{"formula": "the first transition state in the aqueous cleavage of the Ge-Ge bond of GeH(GeH3)(OH)-GeH3 (a cluster model of germanium) by OH⁻ with N(CH3)4⁺", "case": "3 further explicit waters, etchant at 1 mol/L, its parts already together, associative path; at this point: Ge-O forms and H transfer", "xc": "B3LYP-D4/C-PCM", "Ge–Ge distance to the leaving group [Å]": 2.431, "unsigned wavenumber of the imaginary mode [cm-1]": 870, "Ge-O distance (forming bond) [Å]": 2.740, "attack angle relative to the bond to the leaving group [degrees]": 78}
{"formula": "intermediate in the aqueous cleavage of the Ge-Ge bond of Ge(GeH3)3-GeH3 (a cluster model of germanium) by HF with H3O⁺", "case": "3 further explicit waters, etchant at 1 mol/L, its parts already together, dissociative path; at this point: with the bond broken and nothing in its place", "xc": "B3LYP-D4/C-PCM", "Ge–Ge distance to the leaving group [Å]": 3.205}
{"formula": "the second transition state in the aqueous cleavage of the Ge-Ge bond of Ge(GeH3)(OH)F-GeH3 (a cluster model of germanium) by OH⁻", "case": "3 further explicit waters, etchant at 1 mol/L, associative path; at this point: Ge-Ge breaks", "xc": "B3LYP-D4/C-PCM", "Ge–Ge distance to the leaving group [Å]": 3.537, "unsigned wavenumber of the imaginary mode [cm-1]": 41}
{"formula": "intermediate in the aqueous oxidation of the Ge-Ge bond of GeH2(OH)-GeH3 (a cluster model of germanium) by H2O2 with HF", "case": "3 further explicit waters, etchant at 1 mol/L, its parts already together, multistep oxidation; at this point: adduct", "xc": "B3LYP-D4/C-PCM", "Ge–Ge distance to the leaving group [Å]": 2.436}
{"formula": "first transition state in the aqueous cleavage of the Ge-Ge bond of GeH2(OH)-GeH3 (a cluster model of germanium) by HF2⁻ with NH4⁺", "case": "3 further explicit waters, etchant at 1 mol/L, its parts already together, direct path with no adduct; at this point: Ge-F forms, Ge-Ge breaks and 2 H transfers", "xc": "B3LYP-D4/C-PCM", "Ge–Ge distance to the leaving group [Å]": 3.786, "unsigned wavenumber of the imaginary mode [cm-1]": 38, "Ge-F distance (forming bond) [Å]": 1.805, "attack angle relative to the bond to the leaving group [degrees]": 161}
{"formula": "first intermediate in the aqueous cleavage of the Ge-Ge bond of GeH(OH)2-GeH3 (a cluster model of germanium) by NH2O⁻", "case": "3 further explicit waters, etchant at 1 mol/L, associative path; at this point: adduct", "xc": "B3LYP-D4/C-PCM", "Ge–Ge distance to the leaving group [Å]": 2.439}
{"formula": "first intermediate in the aqueous cleavage of the Ge-Ge bond of Ge(GeH3)2(OH)-GeH3 (a cluster model of germanium) by NH2O⁻", "case": "3 further explicit waters, etchant at 1 mol/L, associative path; at this point: adduct", "xc": "B3LYP-D4/C-PCM", "Ge–Ge distance to the leaving group [Å]": 2.442}